ordered HgS0.75Se0.25 [I4/mmm] by optB88-vdW (remark: without LO-TO splitting) → ω_max(Γ) 220 cm⁻¹
BeZnSn2As4 [I-42m] by DFT (r2SCAN) (remark: without LO-TO splitting) → ω_max(Γ) 482 cm⁻¹
Sn5GeSi3C [Cm] by DFT (r2SCAN) (remark: without LO-TO splitting) → ω_max(Γ) 547 cm⁻¹
TaSi2C3 [P3m1], +2% [0001] uniaxial strain, lateral dimensions fixed by HSEsol (remark: without LO-TO splitting) → ω_max(Γ) 790 cm⁻¹
SrZnOTe [P63mc], (10-10) in-plane biaxial strain of -0.75% by DFT (PBEsol) (remark: without LO-TO splitting) → ω_max(Γ) 574 cm⁻¹
Ti3Co2Ag3 [P-62m], using the Ti3Co2Cu3 cell parameters by DFT (PBEsol) (remark: without LO-TO splitting) → ω_max(Γ) 302 cm⁻¹
Cd3Hg2S4Te [Imm2] by DFT (r2SCAN) (remark: without LO-TO splitting) → ω_max(Γ) 268 cm⁻¹
ordered Ge0.4Si0.6 [R3m] by DFT (r2SCAN) (remark: without LO-TO splitting) → ω_max(Γ) 492 cm⁻¹
Na3AuO [Pm-3m] by DFT (PBEsol) (remark: without LO-TO splitting) → ω_max(Γ) 370 cm⁻¹
RbNaZnO2 [I4mm] by SevenNet-l3i5 (machine-learned potential) (remark: without LO-TO splitting) → ω_max(Γ) 770 cm⁻¹
LiAgGa2S4 [I-42m], (001) in-plane biaxial strain of -1.2% by DFT (PBEsol) (remark: without LO-TO splitting) → ω_max(Γ) 411 cm⁻¹
Ca2ZnNAs [P21/m] by PET-OMat-S (machine-learned potential) (remark: without LO-TO splitting) → ω_max(Γ) 597 cm⁻¹
AlB3N4 [P-43m], at 8 GPa by DFT (PBEsol) (remark: without LO-TO splitting) → ω_max(Γ) 1046 cm⁻¹
In5GaP6 [C222] by DFT (r2SCAN) (remark: without LO-TO splitting) → ω_max(Γ) 348 cm⁻¹
Li3H2F [Immm] by PET-MAD-S 1.6 (machine-learned potential) (remark: without LO-TO splitting) → ω_max(Γ) 1022 cm⁻¹
Sr2RuRhSi2 [P-4m2] by PET-MAD-S 1.6 (machine-learned potential) (remark: without LO-TO splitting) → ω_max(Γ) 345 cm⁻¹